[B1WC] ordered Ga0.5Al0.5N [R-3m], uniaxial [0001] strain of +2.25%, laterally clamped: theoretical smallest direct gap = 3.589 eV
[PBEsol] AlPt5 [P4/mmm] (remark: without LO-TO splitting): top zone-centre optical mode = 350 cm-1
[LDA] Sn4S5Se3 [P3m1]: V/N = 22.9 Å3/atom
[SevenNet-0 (machine-learned potential)] InO7Ti2Tl [C2]: formation energy from the elements = -2.20 eV per atom
[PET-OMat-S (machine-learned potential)] AlCoCuTa [Pmm2]: bulk modulus = 158 GPa
[r2SCAN] CsF6Fr2Sc [I4/m]: average ε∞ = 2.330, directionally averaged long-wavelength refractive index = 1.526, extraordinary minus ordinary refractive index = 0.005
[MACE-MPA-0 (machine-learned potential)] HfIn2 [P4/mmm]: V/N = 23.6 Å3/atom
[LMBJ] Al4AsBi3 [Pmm2]: electron effective mass = 0.04 m_0
[PET-OMAD-S+D3(BJ) (machine-learned potential)] C2ClNO [P-1], under 1.5 GPa: lowest zone-center optical phonon frequency (negative if imaginary) = 70.51 cm-1
[MACE-MPA-0 (machine-learned potential)] Ga5AlAs2Sb4 [P3m1] (remark: without LO-TO splitting): top zone-centre optical mode = 297 cm-1
[r2SCAN] HfO3Zn [R3c], +1.5% axial strain in the [1-100] direction: lattice parameter along the a axis = 5.335 angstrom, lattice parameter c = 14.27 angstrom, crystallographic density Dx = 8.356 g/cc, ⟨dNN⟩ = 2.002 angstrom, minimum first-shell distance around Zn = 1.985 angstrom, largest Zn–ligand distance in the first coordination shell = 2.001 angstrom
[r2SCAN] AuCu2Pd [R3m]: formation energy from the elements = -0.01 eV per atom